DFT results

HISS run on As dangling bond (backed by one Al, one Ga and one In) near the interface of Al2O3 on As-terminated In0.5Ga0.5As(001), 1.0 Å into the In0.5Ga0.5As from interface 2, the lower As-terminated (001) face of In0.5Ga0.5As against Al2O3, total charge 0, reaction: As-H + HF → As-F + H2 (remark: one path at one site in one model; an end point may not be fully relaxed; more than one step, with one saddle converged; not checked against measurements) finished: TS energy vs. isolated neutral passivated site + HF(g) = 1.12 eV
r²SCAN+rVV10 run on trivalent Si center back-bonded to two Si atoms and one O atom near the Si(001)/SiO2 interface, 1.2 Å into the Si from interface 1, total charge 0, reaction: Si-H + HF → Si-F + H2 (remark: one path at one site in one model; not checked against measurements) finished: TS energy vs. isolated neutral passivated site + HF(g) = 0.83 eV, product-state energy referenced to the isolated neutral passivated defect and gaseous HF = -1.50 eV, reaction energy referenced to isolated reactants, with the products fully separated = -1.39 eV